gaseous Cu(NMe2)2⁺ (singlet, cation of: bis(dimethylamido)copper) was studied in ωB97X-D3(BJ) (remark: a ground state's spin is unsure), where its Hirshfeld partial charge on copper equals 0.44 e and its q_Hirshfeld per NMe2 ligand equals 0.28 e.
gaseous CuCp(NMe3)⁺ (doublet, cation of: (cyclopentadienyl)(trimethylamine)copper) was studied in ωB97X-D3(BJ), where its Hirshfeld partial charge on copper equals 0.45 e, its q_Hirshfeld(Cp) equals 0.23 e, its Hirshfeld charge on the trimethylamine ligand equals 0.33 e, its unpaired spin population on copper from Hirshfeld analysis equals 0.16, its Hirshfeld α − β electron population of the cyclopentadienyl ligand equals 0.83 and its Hirshfeld spin population on the trimethylamine ligand equals 0.01.
gaseous Cu(NEt2)⁺ (doublet, cation of: (diethylamido)copper) was studied in ωB97X-D3(BJ), where its Hirshfeld partial charge on copper equals 0.61 e, its NEt2 ligand charge (Hirshfeld) equals 0.39 e, its unpaired spin population on copper from Hirshfeld analysis equals 0.07 and its diethylamido ligand spin population (Hirshfeld) equals 0.93.
gaseous CuCp(C2Me2)⁺ (doublet, cation of: (2-butyne)(cyclopentadienyl)copper) was studied in ωB97X-D3(BJ), where its Hirshfeld partial charge on copper equals 0.52 e, its q_Hirshfeld(Cp) equals 0.23 e, its Hirshfeld charge on the 2-butyne ligand equals 0.25 e, its unpaired spin population on copper from Hirshfeld analysis equals 0.25, its Hirshfeld α − β electron population of the cyclopentadienyl ligand equals 0.72 and its Hirshfeld spin population on the 2-butyne ligand equals 0.04.